DFT results

ScAlO₃ [R3c, #161], uniaxial strain ∥ [0001]: -1.2%
functional: PBEsol
strain energy E_s: 1.075 meV/atom
longitudinal stress in uniaxial tension (+) or compression (−): -2.584 GPa

FeCoB2 [P21/m], +0.8% biaxial strain in the (001) plane
functional: PBE
first-shell B bond distance (max.): 1.829 Å
ε_⊥ (normal to the (001) plane): -0.903 %